Computed values

MgIn3Sn2 (Cmmm) by DFT (r2SCAN) -> per-atom electron population of the occupied Sn(5p) states 2.5, centre of gravity of the occupied Sn 5p states with respect to the Fermi energy -3.09 eV
Cs<sub>2</sub>OsO<sub>2</sub>Cl<sub>4</sub> (No. 139) by r2SCAN+rVV10 -> electron DOS effective mass 11 m_e, effective density of states in the conduction band at room temperature 9.1e+20 cm⁻³, ΔE to next CB 0.00 eV, effective mass of holes 2.7 m_e, density-of-states mass m<sub>d</sub>* for holes 5.8 m_e, effective density of states in the valence band at room temperature 3.5e+20 cm⁻³
Ga<sub>5</sub>Ge (No. 65) by DFT (r2SCAN) -> ρλ product along the least favorable axis 7.00 ×10⁻¹⁶ Ω m²
BaCu<sub>2</sub>Se<sub>3</sub> (No. 11) by DFT (r2SCAN) -> unscreened intraband plasma energy 3.71 eV, smallest principal value of unscreened ħω_p 0.54 eV, ħω of the lowest plasmon 13.32 eV, solar absorptivity of the opaque material 62 %, luminous transmittance T<sub>lum</sub> for a 10 nm thin film 64 %, hyperbolic bandwidth 0.70 eV
Ca5Ga2Sn (I4/mcm) by DFT (r2SCAN) -> N(E<sub>F</sub>) 0.53 per eV per atom
Li2Tl2US4 (C2/m, no. 12) by DFT (r2SCAN) -> conduction-band effective mass along b 1.6 m_e, electron m* at 22° relative to [101] 2.2 m_e, electron m* at 16° relative to [10−1] 13 m_e
Rb<sub>2</sub>Pu<sub>3</sub>RuO<sub>12</sub> (No. 3) by hybrid DFT (HSE06) -> calculated band gap E<sub>g</sub> 1.89 eV
AuInCl4 (I-4) by r2SCAN+rVV10 -> electron DOS effective mass 0.43 m_e, effective density of states in the conduction band at room temperature 7e+18 cm⁻³, ΔE to next CB 2.31 eV, effective mass of holes 5.8 m_e, density-of-states mass m<sub>d</sub>* for holes 10 m_e, effective density of states in the valence band at room temperature 8.4e+20 cm⁻³
C<sub>14</sub>H<sub>14</sub>MoO<sub>6</sub> (No. 2) by r2SCAN+rVV10 -> minimum H–C interatomic distance 1.08 Å, minimum C–O interatomic distance 1.16 Å, minimum C–C interatomic distance 1.41 Å, minimum Mo–C interatomic distance 1.93 Å
KCaBeCl<sub>5</sub> (No. 15) by r2SCAN+rVV10 -> K-site V<sub>zz</sub> 2.31 ×10²¹ V/m², asymmetry parameter η of the K EFG tensor 0.87, K quadrupolar coupling magnitude 3.37 MHz, position of the highest-frequency peak in the potassium NQR spectrum 1.89 MHz, Ca-site V<sub>zz</sub> -3.54 ×10²¹ V/m², asymmetry parameter η of the Ca EFG tensor 0.35
Hf6NiAs2 (P-62m) by DFT (r2SCAN) -> As quadrupolar coupling magnitude 15.9 MHz, position of the highest-frequency peak in the arsenic NQR spectrum 7.95 MHz
IrZn3 (Pmmn) by DFT (r2SCAN) -> real part ε<sub>1</sub> of the complex permittivity for 633 nm light -0.37, imaginary part of the relative permittivity at 633 nm 24
TaPt<sub>5</sub>Zn<sub>4</sub> (No. 123) by DFT (r2SCAN) -> absorptive part of the interband relative permittivity at 0.5 eV 57, absorptive part of the interband relative permittivity at 0.75 eV 40, absorptive part of the interband relative permittivity at 1 eV 39, absorptive part of the interband relative permittivity at 1.25 eV 36, absorptive part of the interband relative permittivity at 1.5 eV 23, absorptive part of the interband relative permittivity at 2 eV 18
C<sub>13</sub>H<sub>9</sub>Cl<sub>2</sub>N<sub>5</sub>O<sub>2</sub>S (No. 2) by r2SCAN+rVV10 shifted to the HSE06 gap -> refractive index at 41° from [001] at a wavelength of 589 nm 1.67, refractive index at 51° from [001] at a wavelength of 589 nm 1.88, refractive index n at 22° from [100] (λ = 589 nm) 1.99
Sc<sub>2</sub>ZnAl<sub>2</sub> (No. 127) by DFT (r2SCAN) -> Sc-site V<sub>zz</sub> -3.26 ×10²¹ V/m², asymmetry parameter η of the Sc EFG tensor 0.28, Sc quadrupolar coupling magnitude 17.3 MHz, position of the highest-frequency peak in the scandium NQR spectrum 3.68 MHz, Zn-site V<sub>zz</sub> -0.05 ×10²¹ V/m², asymmetry parameter η of the Zn EFG tensor 0.00
Ag<sub>3</sub>BiF<sub>8</sub> (No. 3) by DFT (r2SCAN) -> Ag 4d partial density of states at the Fermi level per eV per Ag atom 0.15, Bi 6s partial density of states at the Fermi level per eV per Bi atom 0.002, Bi 6p partial density of states at the Fermi level per eV per Bi atom 0.005, F 2p partial density of states at the Fermi level per eV per F atom 0.024